DFT results

Formula, Symmetry, Case, Method, Atomic volume [Å³/atom]
RbNa2H3, Immm, -0.75% uniaxial strain along [001], DFT (LDA), 17